wurtzite GaN, bismuth replacing gallium (Bi_Ga), net charge +2 e
functional: r²SCAN
distance of the bismuth atom from its nominal lattice position: 0.02 Å